When gaseous IrOBr (name: bromooxoiridium) is calculated with ωB97M-V//ωB97X-D3(BJ), the singlet-to-triplet electronic energy change is 0.19 eV.